DFT results

## polar Pca2₁ phase of HfO2 with 6.25 cat.% Sc and 3.12 cat.% Mo, fully relaxed, one Hf29Sc2MoO64 SQS, lowest unconstrained polarization switching pathway found for 32 f.u.
r2SCAN+rVV10 results
remark: not checked against measurements
switching barrier E_b: 58.0 meV per formula unit

## wurtzite AlN co-doped with Sr (4.17% of cation sites) and Ti (4.17% of cation sites), fully relaxed, one Al44Sr2Ti2N48 SQS, lowest unconstrained polarization switching pathway found for 48 f.u.
r2SCAN+rVV10 results
remark: not checked against measurements
switching barrier E_b: 81.1 meV per formula unit

## Y-doped ferroelectric HfO2 (Pca21, 12.5% cation substitution, 3.12% of O sites vacant for charge compensation) with dopants filling adjacent (001) cation planes one after another, Hf28Y4O62 cell at zero stress, coherent polarization reversal along the Pbcm pathway, O ions moving across the cation planes
r2SCAN results
remark: not checked against measurements; a more distorted form of the stress-free polar phase is lower; includes an atom's hop to another site
switching barrier E_b: 182.8 meV per formula unit
total energy change on polarization reversal with the dopant configuration frozen: 20.8 meV per formula unit
½ΔP on switching, c-axis component: 72.2 μC cm⁻²

## Nd-doped polar orthorhombic ZrO2 (Pca2₁) with Nd on 6.25% of cation sites and charge-compensating vacancies on 1.56% of O sites, (111) epitaxial film, biaxial strain of 0%, alloy modelled by one Zr30Nd2O63 SQS, spatially uniform switching where the spacer layers turn polar and the polar layers turn into spacers
r2SCAN results
remark: not checked against measurements
switching barrier E_b: 32.7 meV per formula unit
total energy change on polarization reversal with the dopant configuration frozen: 20.6 meV per formula unit
½ΔP on switching, c-axis component: 44.0 μC cm⁻²

## polar orthorhombic (Pca21) Hf0.5Zr0.5O2 with Ce on 12.5% of the cation sites, (001) film at +2% biaxial strain, one quasi-random Hf14Zr14Ce4O64 cell, lowest unconstrained path found for polarization reversal in 32 formula units
r2SCAN results
remark: not checked against measurements; the path passes a structure below both polar states
switching barrier E_b: 6.5 meV per formula unit

## polar Pca2₁ phase of HfO2 with 6.25 cat.% Si and 6.25 cat.% Ti, no applied stress, one quasirandom Hf28Si2Ti2O64 supercell, single-domain homogeneous reversal by way of the T phase (P4_2/nmc)
r2SCAN results
remark: not checked against measurements; the polar phase is strongly distorted; the tetragonal structure is distorted
switching barrier E_b: 23.2 meV per formula unit
total energy change on polarization reversal with the dopant configuration frozen: 21.9 meV per formula unit
½ΔP on switching, c-axis component: 26.5 μC cm⁻²

## polar orthorhombic (Pca21) HfO2 with Al on 3.12% of the cation sites and P on 3.12% of the cation sites, stress-free, one quasi-random Hf30AlPO64 cell, lowest unconstrained path found for polarization reversal in 32 formula units
HSE06 on r2SCAN+rVV10 geometries results
remark: not checked against measurements; a more distorted form of the stress-free polar phase is lower
switching barrier E_b: 26.4 meV per formula unit

## ZrO2 (polar orthorhombic, Pca2_1) with Ca on 3.12% of cation sites and O-site vacancies of which 1.56% of O sites are compensating and 3.12% uncompensated, fully relaxed, one Zr31CaO61 SQS, lowest unconstrained polarization switching pathway found for 32 f.u.
HSE06 on r2SCAN+rVV10 geometries results
remark: not checked against measurements; may be too high; a path that begins at a vacancy wasn't tried
switching barrier E_b: 28.5 meV per formula unit

## Sr-doped polar orthorhombic Hf0.5Zr0.5O2 (Pca2₁) with Sr on 6.25% of cation sites and charge-compensating vacancies on 3.12% of O sites, (111) thin film, -2% epitaxial strain, one Hf15Zr15Sr2O62 SQS supercell, lowest unconstrained path found for ferroelectric switching of 32 f.u.
PBEsol results
remark: not checked against measurements; the path passes a structure below both polar states
switching barrier E_b: 21.1 meV per formula unit

## polar orthorhombic (Pca21) HfO2 with Y on 6.25% of the cation sites and P on 6.25% of the cation sites, stress-free, one quasi-random Hf28Y2P2O64 cell, uniform polarization reversal through the tetragonal structure
LDA results
remark: not checked against measurements; the tetragonal structure is distorted
switching barrier E_b: 28.0 meV per formula unit
total energy change on polarization reversal with the dopant configuration frozen: -20.8 meV per formula unit
½ΔP on switching, c-axis component: 43.4 μC cm⁻²

## polar orthorhombic (Pca21) ZrO2 with N on 3.12% of the anion sites and compensating vacancies on 1.56% of the O sites, (001) film at +2% biaxial strain, Zr32O61N2 cell, uniform polarization reversal with oxygen crossing the cation planes, through Pbcm
r2SCAN+rVV10 results
remark: not checked against measurements
switching barrier E_b: 155.4 meV per formula unit
total energy change on polarization reversal with the dopant configuration frozen: 17.2 meV per formula unit
½ΔP on switching, c-axis component: 69.2 μC cm⁻²

## Ba-doped polar orthorhombic Hf0.5Zr0.5O2 (Pca2₁) with Ba on 6.25% of cation sites and charge-compensating vacancies on 3.12% of O sites, ε = 0% (biaxial), (111) film, Hf15Zr15Ba2O62 SQS supercell, uniform P reversal, oxygen moving across the cation planes via a Pbcm structure
r2SCAN results
remark: not checked against measurements
switching barrier E_b: 134.4 meV per formula unit
total energy change on polarization reversal with the dopant configuration frozen: 0.2 meV per formula unit
½ΔP on switching, c-axis component: 61.8 μC cm⁻²